At the r2SCAN level, HfZrCN (space group R3m) shows a calculated density of 9.97 g/cm3, an E_hull (compound itself excluded from the hull) of 8 meV atom⁻¹, a cohesive energy per atom of 7.66 eV/atom and a density of states at the Fermi level of 0.23 per eV per atom.
According to evGW0, Ag2TiS3 (space group Cmce, no. 64) has a calculated bandgap energy of 1.06 eV.
At the HSE06 level, Ba3Ir2O9 (space group P63/mmc, no. 194) shows a calculated bandgap energy of 2.25 eV.
At the r2SCAN+rVV10 level, the ZnGaGeN3 (310) surface (space group Cc, no. 9) shows a surface energy σ of 2.21 J m⁻².
At the HSE06 level, Ruddlesden-Popper SrLa2Al2O7 (space group I4/mmm, no. 139) shows a calculated lowest direct bandgap of 4.68 eV and a calculated band gap including spin-orbit coupling of 4.38 eV.
According to r2SCAN, Rb2TaNbO6 (space group P4mm) has a mean atomic volume of 13.6 Å³ per atom.
At the G0W0@r2SCAN (with r2SCAN's spin-orbit coupling added) level, Ag2In2SeS3 (space group C2) shows a calculated offset of the smallest direct gap above the band gap in G0W0 with SOC of 0.00 eV.
According to r2SCAN, monoclinic yttrium(III) oxide has a ΔHf of -3.84 eV/atom. In the lab, Y2O3 (C-type, Ia-3) shows a formation enthalpy of -1905 kJ/mol.
At the r2SCAN+rVV10 level, FeSb8(BF4)7F36 (space group Pm) shows a calculated density of 3.67 g/cm3, an E_hull (compound itself excluded from the hull) of 79 meV atom⁻¹ and a cohesive energy per atom of 4.17 eV/atom.
According to r2SCAN, La12TiPd12Sn11 (space group Amm2, no. 38) has an incompressibility of 86 GPa.
At the r2SCAN level, Mg2Al4B2O11 (space group C2/c) shows an incompressibility of 138 GPa.
According to r2SCAN+rVV10, without spin-orbit coupling, at 300 K, CaMgS2 (space group Fd-3m, no. 227) has a conduction-band density of states effective mass of 0.47 m_0 and a valence-band DOS effective mass of 2.31 m_0.
According to r2SCAN+rVV10, Li4BaSb2 (space group R-3m, no. 166) has an ionisation energy of a hydrogen-like donor of 31.8 meV, a donor Bohr radius of 14.2 Å and a static dielectric constant for point-charge screening of 15.7.
At the r2SCAN+U+rVV10 level, Na4Fe5O10 (space group P-1, no. 2) (remark: the magnetic order is undecided) shows a maximum atomic magnetic moment μ_max of 3.98 μ_B, a μ0M of 0.00 T and an energetic preference for ferromagnetism over the lowest-lying alternative ordering of -19 meV per magnetic atom.
At the r2SCAN level, the HfNi3 (001) surface (space group I4/mmm, no. 139) (spin polarization neglected) shows a surface energy σ of 2.37 J m⁻².
At the r2SCAN level, PbGeO3 (lead metagermanate) (space group R-3, no. 148) shows an Eb (hydrogenic acceptor) of 235.5 meV, an acceptor Bohr radius of 3.7 Å, an ionisation energy of a hydrogen-like donor of 231.2 meV, a donor Bohr radius of 3.7 Å and a static dielectric constant for point-charge screening of 8.6.
According to r2SCAN, ScHf6Sn2N6 (space group R-3m, no. 166) has a calculated density of 11.47 g/cm3, an E_hull (compound itself excluded from the hull) of 62 meV atom⁻¹, a cohesive energy per atom of 6.74 eV/atom and a density of states at the Fermi level of 0.28 per eV per atom.
At the r2SCAN level, the V2Ag6C (0001) surface (space group R-3m, no. 166) shows an electron work function of 4.29 eV.
At the r2SCAN level, ScTaB3 (space group Cmcm, no. 63) (spin polarization neglected) shows a ΔHf of -0.89 eV/atom.
According to r2SCAN, Ni2Sn5 (space group I4/mmm, no. 139) has a net magnetic moment μ of 0.00 μ_B/atom.
At the r2SCAN level, the ScPdSi (101) surface (space group Pnma, no. 62) shows an electron work function of 3.46 eV.
At the r2SCAN+rVV10 level, Hf8InSi8Sb4Te4 (space group Cmmm, no. 65) shows a calculated density of 8.48 g/cm3, an E_hull (compound itself excluded from the hull) of 44 meV atom⁻¹, a cohesive energy per atom of 5.28 eV/atom and a density of states at the Fermi level of 0.21 per eV per atom.
At the LDA against the same mixture relaxed again level, Ba5BeTa24O66 (space group P1, no. 1) (compare: mixture) shows an E(compound) − E(competing-phase mixture) in DFT-LDA of 4 meV atom⁻¹.
According to r2SCAN, YBeSiN3 (space group Cc, no. 9) has a ΔHf of -1.50 eV/atom.